monoclinic Bi1 Ca1 Cl1 S2 (C2/m), substitutional Ge on the Bi site, 1 in every 6 substituted by TM (remark: doubtful: it includes the strain energy of another functional's geometry) => substitution energy 1.22 eV
rhombohedral C1 Ga1 Hf2 (11-20) (R-3m), thickness t = 9.8 Å by r²SCAN+SOC (remark: doubtful: it includes the strain energy of another functional's geometry) => surface energy 2.53 J/m2
tetragonal Cu1 Hf4 Zn1 (P4/mcc) by DFT-PBEsol => volume 18.3 Å³/atom
monoclinic Co2 Ni3 Pd1 (C2/m) by DFT (r2SCAN) => lattice constant a 4.358 Å, lattice constant b 7.657 Å, lattice constant c 4.328 Å, density 9.698 g/cm³, mean distance to the nearest neighbour 2.470 Å, β of the conventional cell 108.3 °
cubic As1 Mg1 Pt1 (F-43m) by PET-OMat-S (machine-learned potential) (remark: without LO-TO splitting) => top optical phonon 248 cm-1
CsCl-type LaAg (Pm-3m) by MS0 (remark: doubtful: it includes the strain energy of another functional's geometry) => energy of formation -0.32 eV/atom
Ba2SrNBi (P2/m), Sn substituting for Bi, 1 in 6 by DFT (r2SCAN) => lattice constant a 5.294 Å, lattice constant b 5.508 Å, lattice constant c 5.534 Å, mean distance from the doped site to its 12 nearest neighbours 3.814 Å, change in volume per atom -0.159 %
NaAlPO4F (C2/c), neutral F vacancy, 48-atom cell, from the pure elements by SevenNet-l3i5 (machine-learned potential) => defect formation energy 5.70 eV
rhombohedral Ag4 Al1 Cu3 (11-20) (R3m), thickness t = 4.2 Å by DFT (r2SCAN) => density of states within about 0.2 eV of the Fermi level 0.413 states/eV per atom
Cu3Au-type Pt3In (311), thickness t = 6.0 Å by DFT-PBEsol => density of states within about 0.2 eV of the Fermi level 0.870 states/eV per atom
orthorhombic Cs1 H3 Na2 (Immm), substitutional Li on the Na site, 1 in every 18 substituted by DFT (r2SCAN) => substitution energy -0.14 eV
cubic Ca4 H12 Rh3 (Im-3m), substitutional O on the H site (1-fold site), 1 in every 24 substituted by hybrid DFT (HSE06) (remark: doubtful) => substitution energy -3.52 eV
trigonal ordered BeHg0.5Zn0.5Te2 (P3m1) by PET-MAD-S 1.6 (machine-learned potential) => shear modulus (Hill average) 24.53 GPa, Young's modulus (Hill average) 62.82 GPa, elastic constant C11 76.50 GPa, elastic constant C12 31.03 GPa, elastic constant C13 26.74 GPa, elastic constant C33 111.6 GPa
trigonal Hf1 Se6 Sn2 (P-31m), atomically thin sheet, layer number N = 1 by HSE06+D3 => ionization energy 6.72 eV
monoclinic Hf2 N3 Y2 (C2/m) by DFT (LDA) => density of states within about 0.2 eV of the Fermi level 0.331 states/eV per atom
monoclinic Cu8 Pt2 Rh1 (C2/m), neutral Cu vacancy (site 1 of 4), 33-atom simulation cell, with respect to the elemental phases by PET-OMat-S (machine-learned potential) => defect formation energy 1.28 eV
TaW5 (C2/m), (100) surface, 14.3 Å film by hybrid DFT (HSE06) => work function 4.07 eV
monoclinic Co2 Ni3 Pt5 (C2/m) by DFT-PBEsol => volume 12.9 Å³/atom
tetragonal Ga1 La1 Rh1 (P4/nmm), substitutional Ge on the Ga site, 1 in every 8 substituted by PET-OMAD-S (machine-learned potential) => substitution energy -0.40 eV
tetragonal Hf1 N3 Y2 (I4/mmm), substitutional Bi on the Y site, 1 in every 10 substituted by optB88-vdW (remark: doubtful: it includes the strain energy of another functional's geometry) => substitution energy 6.59 eV
monoclinic Li2 Nb1 O3 (C2/m) by DFT (r2SCAN) => lattice constant a 5.215 Å, lattice constant b 8.828 Å, lattice constant c 5.223 Å
tetragonal ordered MgS0.5Se0.5 (110) (I-42d), thickness t = 6.1 Å by hybrid DFT (HSE06) => computed band gap 3.73 eV
trigonal ordered Hf0.5Zr1.5AlC (P3m1) by optB88-vdW => density of states within about 0.4 eV of the Fermi level 0.383 states/eV per atom
Y6GeP2Se3 (P-1), neutral Se vacancy (site 2 of 2), 36-atom cell, from the pure elements by DFT (r2SCAN) => defect formation energy 4.73 eV